DFT results

2L WSe₂ (3R, AbA/BcB), at +4% biaxial strain, sites lettered from the bottom, anions in capitals by rev-vdW-DF2 (remark: not checked against measurements) -> valence band maximum relative to the vacuum above -5.071 eV, conduction band minimum relative to the vacuum above -4.387 eV
5-layer stack of MoS2 in AbA CaC BcB CbC BcB stacking, sites lettered from the bottom, anions in capitals by HSE06 on r2SCAN+rVV10 geometries (remark: not checked against measurements) -> valence band maximum relative to the vacuum above (at Γ) -5.732 eV, share of the valence band maximum on layer 1 from the bottom 14 %, share of the valence band maximum on layer 2 from the bottom 41 %, share of the valence band maximum on layer 3 from the bottom 31 %, share of the valence band maximum on layer 4 from the bottom 12 %, share of the valence band maximum on layer 5 from the bottom 2 %
a 4-layer stack of WS2 in AbA CaC BcB CbC stacking, sites lettered from the bottom, anions in capitals by r2SCAN+rVV10 (remark: not checked against measurements) -> valence band maximum relative to the vacuum above (at Γ) -5.309 eV, share of the valence band maximum on layer 1 from the bottom 18 %, share of the valence band maximum on layer 2 from the bottom 47 %, share of the valence band maximum on layer 3 from the bottom 29 %, share of the valence band maximum on layer 4 from the bottom 6 %, conduction band minimum relative to the vacuum above (at 0.53 of the way from Γ to K) -4.029 eV
parallel-stacked bilayer BN (Ab Bc registry), under a vertical pressure of 0.5 GPa, sites lettered from the bottom, anions in capitals by HSE06 on r2SCAN+rVV10 geometries (remark: not checked against measurements) -> valence band maximum relative to the vacuum above (at K) -6.504 eV, share of the valence band maximum on layer 1 from the bottom 100 %, share of the valence band maximum on layer 2 from the bottom 0.00 %